First-principles data

compound, space group, case, method, remark, result, experiment
BaSrHf2O6, Fm-3m, -, PET-OMat-S (machine-learned potential), -, volume 14.5 Å³/atom, -
GeSiO4, C2, +2.4% biaxial strain in the (001) plane, DFT (LDA), doubtful, hole mass (harmonic mean over directions) 3.255 m_e, -
PbCo2TiO6, R3, -, CHGNet 0.3.0 (machine-learned potential), without LO-TO splitting, highest zone-center phonon 488 cm-1, -
FeMnTe2, P-3m1, ε_biax = -1% in the (0001) plane, DFT-PBE, -, density of states within about 0.2 eV of the Fermi level 0.631 states/eV per atom; spin polarisation near the Fermi level -2.63 %; largest spin moment on one atom 3.281 μB, -
Ta3Re7, P3m1, at 2 GPa, DFT-PBEsol, -, lattice constant a 2.769 Å; lattice constant c 23.29 Å; density 19.83 g/cm³; mean distance to the nearest neighbour 2.707 Å; shortest distance from Re to its first shell of neighbours 2.659 Å; longest distance from Re to its first shell of neighbours 2.924 Å, -
NbTiC2, R-3m, -, SevenNet-l3i5 (machine-learned potential), -, lowest optical phonon at the zone centre (negative if imaginary) 162.9 cm⁻¹, -
PtCdS2, P4/mmm, -, DFT-PBEsol, -, density 8.901 g/cm³; mean distance to the nearest neighbour 2.578 Å; lattice constant a 3.646 Å; lattice constant c 5.215 Å; mean distance from the Pt site to its 6 nearest neighbours 2.588 Å, -
GdFeO3-type monostrontium ruthenate, -, strained +3% in shear between [010] and [001], DFT-PBEsol, -, magnetic moment 0.38 μB/atom, "unstrained SrRuO3 (orthorhombic perovskite, Pnma): saturation moment per atom 0.28 μB"
In4Se3S, Pm-3m, -, DFT-PBEsol, -, density of states within about 0.2 eV of the Fermi level 0.507 states/eV per atom, -
InSc2YN4, I-4m2, -, WC, -, electron effective mass 0.30 m_e, -
MoReS4, P-6m2, -, r2SCAN+rVV10, -, density of states within about 0.2 eV of the Fermi level 0.551 states/eV per atom, -
KIn2CAs, P4mm, -, DFT-PBEsol, doubtful, density of states within about 0.2 eV of the Fermi level 0.239 states/eV per atom, -
erbium orthoniobate (ErNbO4), I-4m2, ε_biax = +1.5% in the (001) plane, SevenNet-0 (machine-learned potential), -, volume 15.1 Å³/atom, -
VNbTi2O8, Pmmm, -, SevenNet-0 (machine-learned potential), -, lowest optical phonon at the zone centre (negative if imaginary) -160.7 cm⁻¹, -
Al2TiLa3O9, P4/mmm, -, LAK, doubtful: it includes the strain energy of another functional's geometry, formation energy -3.59 eV/atom, -
A15 Cr3Ge, -, "ε = -3% along [110], all other strain components zero", DFT-PBE, -, "density of states within about 0.2 eV of the Fermi level 0.755 states/eV per atom; energy relative to the unstrained cell 14.76 meV/atom; uniaxial stress, positive in tension -13.56 GPa", -
In2Ti4CN, P-3m1, +3% uniaxial deformation along [11-20], MACE-MPA-0 (machine-learned potential), -, "energy relative to the unstrained cell 8.486 meV/atom; uniaxial stress, positive in tension 5.963 GPa", -
Hf2TaS3Se3, P3m1, -2.4% biaxial strain in the (0001) plane, PBE+D3(BJ), -, lattice constant a 3.485 Å; lattice constant c 17.92 Å; density 7.676 g/cm³; mean distance to the nearest neighbour 2.543 Å; shortest distance from Se to its first shell of neighbours 2.612 Å; longest distance from Se to its first shell of neighbours 2.641 Å, -
ordered GaAs0.75P0.25, Cm, ε_biax = -3% in the (001) plane, PBE+D3+SOC, -, hole mass (harmonic mean over directions) 0.152 m_e, -
Be3AlPBi2, P-6m2, at 8 GPa, WC, -, density of states within about 0.2 eV of the Fermi level 0.222 states/eV per atom, -
InScYN3, P3m1, ε_biax = +0.8% in the (10-10) plane, PET-OMat-S (machine-learned potential), -, "energy relative to the unstrained cell 1.645 meV/atom; mean in-plane stress, positive in tension 2.507 GPa", -
AgPtRu2, P3m1, ε_biax = -1.5% in the (0001) plane, DFT-PBEsol, doubtful, energy relative to the unstrained cell 12.06 meV/atom, -
Sc3AlO6, R3, -, DFT-PBEsol, doubtful, hole mass (harmonic mean over directions) 1.276 m_e, -
InAl2N3, Cmc21, -1.5% uniaxial strain along [001], DFT-PBEsol, -, electron effective mass 0.24 m_e, -
ZrCe, R-3m, -, PET-OMat-S (machine-learned potential), -, lowest optical phonon at the zone centre (negative if imaginary) 34.08 cm⁻¹, -
GeSi4C5, Cm, -, PBE+D3(BJ), -, hole mass (harmonic mean over directions) 0.467 m_e, -
SnSi6C7, R3m, -0.75% uniaxial strain along [0001], DFT-PBEsol, -, volume 11.0 Å³/atom, -
ordered Sc0.625Al0.375N, Pm, "-2.4% equibiaxial strain in (001), other strain components zero", DFT-PBE, -, mean distance to the nearest neighbour 2.109 Å; shortest distance from Al to its first shell of neighbours 2.020 Å; longest distance from Al to its first shell of neighbours 2.166 Å, -
PdCo2Fe3, P-3m1, -, optB86b-vdW, -, density of states within about 0.2 eV of the Fermi level 1.081 states/eV per atom; spin polarisation near the Fermi level -75.99 %; largest spin moment on one atom 2.737 μB, -
SnCu2O4, Fd-3m, -, MACE-MPA-0 (machine-learned potential), -, volume 11.7 Å³/atom, -
OsZn4N4, P-43m, -, DFT-PBEsol, -, formation energy 0.46 eV/atom, -
MnFe2Pd2Ni7, Pmm2, -1.6% uniaxial strain along [010], DFT-PBE, -, "density of states within about 0.4 eV of the Fermi level 0.832 states/eV per atom; spin polarisation near the Fermi level -44.23 %; largest spin moment on one atom 3.487 μB; energy relative to the unstrained cell 1.444 meV/atom; uniaxial stress, positive in tension -2.291 GPa", -